DFT results

With RPA+rSE@PBEsol//r²SCAN+rVV10, we obtain for NH3 on fluorinated α-Al2O3(0001) with 15.3 bridging F/nm² (coverage 0.73 per nm², intact) (remark: not checked against measurements) an adsorption energy, negative when adsorption is favourable of -0.17 eV. Calculations on the reaction P=O + NH3 → P(NH2)-OH of one molecule with one P=O bond in phosphosilicate glass (PSG) with P:Si = 1:8 (Si32P4O74 model) (at one 1.45 Å bond picked for a low transition state and for a low product, with the attacked P bonded to 4 O, and the double bond's O to 1 P) with r²SCAN+rVV10 (remark: not checked against measurements; the glass is a bond-switching model; other bonds change too) yield an energy of the molecular precursor state relative to the gas-phase molecule plus the empty glass of -0.78 eV. With optB88-vdW//r²SCAN+rVV10, we obtain for RuO4 adsorbed on a full inhibitor layer of 1,2,4-triazole (bound by triazole → C2H3N3*; 3.8 per nm²) on bare Ru(0001) slab (1.57 nm² cell) (remark: not checked against measurements) a non-dissociative adsorption energy (negative if bound) of -2.46 eV. Calculations on W on Si's site in zinc-blende GeSi (space group F-43m) (ordered model, neutral, 2 unpaired electrons) with GGA-PBEsol (remark: from a small supercell, whose images affect the defect strongly) yield a diagonal element of the isotropic on-site force-constant matrix of W of 15.8 eV/Å². Calculations on the P-doped Σ3 (111)[1-10] coherent twin grain boundary of fcc Cu (substituting for Cu, 6.02 solute atoms per nm²) with r²SCAN + Landauer transport (remark: this method missed its lab check on pure metals' clean boundaries; the solute hardly binds there; the solute's site lies off the boundary plane; may not be converged) yield an impurity-induced excess boundary resistance (resistance × area) of 0.293 fΩ m², a RA product of 0.319 fΩ m², a R̄ of 26.2 % and a conductance per area from the Landauer formula of 0.8233 ×10¹⁵ S/m². With r²SCAN with HSE06 band edges, we obtain for substitutional cobalt on the carbon site in zinc-blende carborundum (remark: this method missed its lab check on levels) a zero-phonon energy for electron capture at a centre of charge +2 of 1.66 eV, a relaxation energy for electron capture in charge state +2 of 0.37 eV, an average phonon energy ⟨ħω⟩ for electron trapping at a defect of charge +2 of 73 meV, a S (Huang–Rhys, lower bound) for e⁻ capture at q = +2 of 5.0, a configuration-coordinate crossing-point barrier for electron capture by the +2 charge state of 1.14 eV and a full width at half maximum of the emission band at 300 K for electron capture at charge +2 of 0.41 eV. With ωB97M-V//ωB97X-D3(BJ), we obtain for the gas-phase dissociative electron attachment e⁻ + Si(OMe)3(StBu) → Si(OMe)2(StBu) + OCH3⁻ (remark: not checked against measurements) a reaction threshold energy from thermochemistry at 0 K of 3.75 eV. With rev-vdW-DF2, we obtain for CpH(ads) on W(110) a ΔZPE_ads of -0.03 eV, a sum of net atomic Bader charges over the adsorbate of -1.02 e, a ΔWF on adsorption, 1.14 nm² per adsorbate of -0.73 eV and a top harmonic vibrational frequency of the adsorbed species of 3051 cm⁻¹. Calculations on Si(nPr)Cl3 adsorbed on bare Mo(110) (coverage 0.89 per nm², intact) with vdW-DF2 (remark: the same calculation in r2SCAN+rVV10 missed its lab check; at best metastable, as a reacted form is lower in r2SCAN+rVV10) yield an adsorption energy, negative when adsorption is favourable of -0.57 eV. With B2GP-PLYP-D3(BJ)//ωB97X-D3(BJ), we obtain for Cl⁻ formation from gaseous AlCl2(NH3) by electron-induced ion-pair dissociation, leaving AlCl(NH3)⁺ (remark: not checked against measurements) a reaction threshold energy from thermochemistry at 0 K of 7.35 eV. Calculations on a surface Al atom (bonded to 6 Ru and Al, and to N and Si of the adsorbate; 0.2 Å above the adsorbate-free surface's top heavy atom) beside reacted SiH3(NEt2) (split into C4H11NSi (on Al and Ru) and 2 × H (on Ru)) on clean (110) surface of RuAl (coverage 1.00 per nm²) with r²SCAN on r²SCAN+rVV10 geometries (remark: other products may be lower) yield a Bader charge on Al in the ground state of 1.92 e and an Al Bader charge (core-hole state, incl. hole charge) of 0.63 e. With optB88-vdW//rev-vdW-DF2, we obtain for F-covered Rh(211) surface (atomic F adlayer) (1.07 nm² cell) an E_form per adsorbate (mean, 0.9 nm⁻², F2(g) reference) of -3.16 eV, an E_form per adsorbate (mean, 3.7 nm⁻², F2(g) reference) of -3.03 eV, an E_form per adsorbate (mean, 5.6 nm⁻², F2(g) reference) of -2.87 eV, an E_form per adsorbate (mean, 7.5 nm⁻², F2(g) reference) of -2.78 eV, an E_form per adsorbate (mean, 9.4 nm⁻², F2(g) reference) of -2.68 eV and an E_form per adsorbate (mean, 13.1 nm⁻², F2(g) reference) of -2.49 eV.